Task: estimate the r²SCAN result for monoclinic K2NHS2O7 (P2_1/c).
Answer: electron effective mass in a direction tilted 2 degrees from the a axis 0.78 mₑ, effective mass of electrons at an angle of 2° to the normal of the ab plane 1.1 mₑ and b-axis electron effective mass 4.8 mₑ

Q: What does r²SCAN give for TaCoIrZn (F-43m)?
A: The shortest Co–Zn bond length is 2.64 Å, the shortest Ta–Co bond length is 2.64 Å and the shortest Ta–Ir bond length is 2.64 Å.

Q: What does r2SCAN+rVV10 give for orthorhombic InSn4Se5 (Immm)?
A: The per-atom electron population of the occupied Se(4p) states is 4.5 and the occupied Se 4p band center relative to the Fermi level is -3.53 eV.

Task: estimate the r²SCAN result for hexagonal LaAuGe (P-6m2).
Answer: N(E_F) 0.61 per eV per atom